Calculated properties

[r2SCAN+rVV10] ZrCl4 adsorbed on bare GaN(10-10), coverage 1.01 per nm², intact: adsorbate charge state from Bader charge analysis (net charge, electron gain negative) = -0.23 e, vacuum level shift ΔE_vac due to adsorption = 0.25 eV
[rev-vdW-DF2] NH2 adsorbed on Ru(0001) precovered with 0.6 cymene per nm², 1.59 nm² cell, cymene: p-cymene: sum of net atomic Bader charges over the adsorbate = -0.34 e, work function change upon adsorption, ΔΦ = -0.21 eV, highest unscaled harmonic adsorbate frequency ω_max = 3405 cm⁻¹
[rev-vdW-DF2] Mo((CH3)3CN)2Cl2 adsorbed on Mo(110) precovered with 6.8 N per nm², periodic surface cell of 1.75 square nanometres (remark: the surface itself rearranges; the layer rearranges into a higher form than its reference, and a lower one may exist; it may split as it lands): sum of net atomic Bader charges over the adsorbate = -1.40 e, work function change upon adsorption, ΔΦ = -0.73 eV, highest unscaled harmonic adsorbate frequency ω_max = 3057 cm⁻¹
[r2SCAN+rVV10] AlCl3 on alpha-Al2O3(1-102) bearing 4.1 singly coordinated OH and 4.1 bridging OH per nm², adsorbed as the whole molecule, 0.82 per square nanometre (remark: partly dissociated, with a bond stretched by over 18%; a bond of the surface opens): adsorbate charge state from Bader charge analysis (net charge, electron gain negative) = 0.02 e, vacuum level shift ΔE_vac due to adsorption = 0.78 eV
[rev-vdW-DF2] SiClI2 on the Si-terminated (110) surface of Mo3Si: sum of net atomic Bader charges over the adsorbate = -0.34 e, work-function difference between the surface with and without the adsorbate, one adsorbate per 1.35 nm² = 0.14 eV, highest unscaled harmonic adsorbate frequency ω_max = 495 cm⁻¹
[rev-vdW-DF2] Ta(HBr)NBr4 adsorbed on N-terminated ε-TaN(10-11): sum of net atomic Bader charges over the adsorbate = -1.33 e, work-function difference between the surface with and without the adsorbate, one adsorbate per 1.12 nm² = -0.01 eV, highest unscaled harmonic adsorbate frequency ω_max = 2338 cm⁻¹
[rev-vdW-DF2] CH3C(CH)CH/W(110): sum of net atomic Bader charges over the adsorbate = -1.32 e, work-function difference between the surface with and without the adsorbate, one adsorbate per 1.14 nm² = -0.49 eV, highest unscaled harmonic adsorbate frequency ω_max = 3023 cm⁻¹
[r2SCAN+rVV10] CF4 adsorbed on bare rutile TiO2(110), coverage 0.87 per nm², intact: adsorbate charge state from Bader charge analysis (net charge, electron gain negative) = -0.01 e, vacuum level shift ΔE_vac due to adsorption = -0.31 eV
[rev-vdW-DF2] CHCHCCH/Rh(211): sum of net atomic Bader charges over the adsorbate = -0.61 e, work-function difference between the surface with and without the adsorbate, one adsorbate per 1.07 nm² = -0.45 eV, highest unscaled harmonic adsorbate frequency ω_max = 2986 cm⁻¹
[rev-vdW-DF2] adsorbed CHOH on Si-terminated tetragonal MoSi2(112) (remark: the surface itself rearranges): sum of net atomic Bader charges over the adsorbate = -1.08 e, work-function difference between the surface with and without the adsorbate, one adsorbate per 1.24 nm² = 0.08 eV, highest unscaled harmonic adsorbate frequency ω_max = 3437 cm⁻¹
[r2SCAN+rVV10] GeH4 adsorbate on the (101) surface of α-cristobalite SiO2 with a single silanol coverage of 4.9 per nm², adsorbed as the whole molecule, 0.61 per square nanometre: adsorbate charge state from Bader charge analysis (net charge, electron gain negative) = 0.02 e, vacuum level shift ΔE_vac due to adsorption = -0.08 eV
[rev-vdW-DF2] cyclo[CH(SiCl)CHCHCHCH] adsorbed on Si/Ti-terminated C54-TiSi2(131) (axes a < b < c) (remark: some starts fell apart, so it may be short-lived): sum of net atomic Bader charges over the adsorbate = -1.46 e, work-function difference between the surface with and without the adsorbate, one adsorbate per 1.11 nm² = -0.28 eV, highest unscaled harmonic adsorbate frequency ω_max = 3116 cm⁻¹
[r2SCAN+rVV10] ZrCp(NMe2)3 adsorbed on hydroxylated monoclinic HfO2(-111), with 2.3 terminal OH, 2.3 bridging OH and 2.3 H2O per nm², coverage 0.76 per nm², intact: adsorbate charge state from Bader charge analysis (net charge, electron gain negative) = 0.07 e, vacuum level shift ΔE_vac due to adsorption = -0.50 eV
[rev-vdW-DF2] H2 on Al-terminated θ-CuAl2(001) with 9.6 preadsorbed Cl atoms per nm², periodic surface cell of 1.46 square nanometres (remark: the surface itself rearranges; the layer has a lower arrangement that the search missed; may include a further rebuilding of the surface): sum of net atomic Bader charges over the adsorbate = 0.00 e, work function change upon adsorption, ΔΦ = 0.04 eV, highest unscaled harmonic adsorbate frequency ω_max = 4272 cm⁻¹
[r2SCAN+rVV10] AlCl3 adsorbed on bare β-Si3N4(0001), coverage 0.67 per nm², intact (remark: the surface is metastable, as it has a lower form; at best metastable, as a reacted form is lower in r2SCAN+rVV10): adsorbate charge state from Bader charge analysis (net charge, electron gain negative) = 0.06 e, vacuum level shift ΔE_vac due to adsorption = -0.27 eV
[rev-vdW-DF2] adsorbed CH3CH2CH2CH2 on Al/Rh-terminated RhAl(110): sum of net atomic Bader charges over the adsorbate = -0.19 e, work-function difference between the surface with and without the adsorbate, one adsorbate per 1.01 nm² = -0.46 eV, highest unscaled harmonic adsorbate frequency ω_max = 3007 cm⁻¹